crystal	space group	method	remark	E_form [eV per atom]	experiment
Ta2W3CrC6	Cm	PET-OMat-S (machine-learned potential)	-	-0.15	-
C₃PbSi₃Sn	P3m1	rev-vdW-DF2	-	-0.02	-
arsenic dioxide (AsO₂)	P4₂/mnm	rVV10	doubtful: it includes the strain energy of another functional's geometry	-1.01	As2O4 (phase not stated): formation enthalpy -189.7 kcal/mol, or -1.371 eV/atom (298 K)
CuIr	P6₃/mmc	PBEsol	-	0.14	-
S₄Ta	P4/mcc	PBEsol	-	-0.65	-
Se₈Ti₃Zr	P-4m2	SevenNet-l3i5 (machine-learned potential)	-	-1.00	-
Hf₂N₆TaTi₃	Cm	WC	doubtful: it includes the strain energy of another functional's geometry	-1.79	-
Sb₂SiZn	R3m	PET-OMat-S (machine-learned potential)	-	0.10	-
Ge₅Pb	I-4m2	r2SCAN	-	0.13	-
MoN₂W	Pmm2	LDA	-	-0.86	-
Ag₂F₄Fe	P4₁22	PBE+U	-	-1.77	-
PtSn₂Te₆	P-3m1	PW91	doubtful: it includes the strain energy of another functional's geometry	-0.15	-
Cu₃Ni₃Sn₂	R3m	PET-OMat-S (machine-learned potential)	-	-0.05	-
F₉FeNaZn₃	P-6c2	PBE+U	-	-2.59	-
CoCuS₂	R-3m	PET-OMat-S (machine-learned potential)	-	-0.17	-
O₁₈Pb₂SnV₆	R3m	PBE+U	-	-2.18	-
Hf₂S₃Te	P3m1	PBE+D3(BJ)	-	-1.46	-
ScAl5N6	R32	LDA	doubtful: it includes the strain energy of another functional's geometry	-1.73	-
zinc-blende ZnS	F-43m	PBE	-	-0.80	formation enthalpy -49.2 kcal/mol (zinc blende, 298 K)
PbTiCSe	P3m1	LDA	-	0.04	-
LuAP (LuAlO₃)	I4/mcm	r2SCAN	doubtful: it includes the strain energy of another functional's geometry	-3.65	-
CaIr₃O₈Sr	R3m	revPBE	doubtful: it includes the strain energy of another functional's geometry	-1.45	-
GaGeLu	Imma	MACE-MPA-0 (machine-learned potential)	-	-0.38	-
Nb3Al5	Pmmm	rSCAN	doubtful: it includes the strain energy of another functional's geometry	-0.37	-
BrClH₂Sr₂	P4mm	rev-vdW-DF2	-	-1.66	-
BaCdW2O8	I-4	PBEsol	-	-2.22	-
Bi₂O₆PbSn	P4/mmm	LDA	doubtful: it includes the strain energy of another functional's geometry	-1.11	-
RhCu	Pmma	revTPSS	doubtful: it includes the strain energy of another functional's geometry	0.15	-
AlGaN₄Sb₂	Pm	vdW-DF-cx	doubtful: it includes the strain energy of another functional's geometry	-0.20	-
O₆Pb₂SnTi	Pmm2	LDA	-	-2.16	-
As₃Ga₂Tl	I-4m2	PET-OMat-S (machine-learned potential)	-	-0.16	-
Ta2Nb3N5	R-3m	PET-OMAD-S (machine-learned potential)	-	-1.16	-